Computed values

When HfTi2SiO8 (No. 65) is calculated with HSE06, the calculated energy band gap is 3.37 eV.
When a (110)-oriented slab of Y4AgAl3 (~10 Å thick, outermost Al replaced by In) is calculated with PBEsol, the electronic DOS in a window of about ±0.2 eV centered on the Fermi energy is 0.764 states/eV per atom.